Calculated properties

SnGeSe4 in C2/m, sheet, 2 layers
functional: LDA
energy of cleavage: 0.31 J/m^2